Computed values

Calculations on an As dangling bond (backed by two Ga) with O in place of the As near the interface of Al2O3 on As-terminated GaAs(001) (in the GaAs, 0.7 Å away from interface 1 with Al2O3, top (001) face, arsenic termination) with hybrid DFT (HSE06) (remark: one site in one model; one charge is only metastable; the carrier is trapped on other atoms nearby; this method missed its lab check) yield a defect transition level (+1/0) above E_V of GaAs of -0.08 eV.
With DFT (r2SCAN), we obtain for V_Ga near the interface of HfO2 with the (110) face of GaAs (3.3 Å into GaAs from interface 2, lower (110) face of GaAs against HfO2, site bonded to 4 As) (remark: one site in one model; one charge is only metastable; the defect moves or rebonds away from this site; includes a wider rearrangement of the stack; not converged with the cell's size; the same calculation in HSE06 missed its lab check) a defect transition level (+2/+1) above E_V of GaAs of -0.41 eV.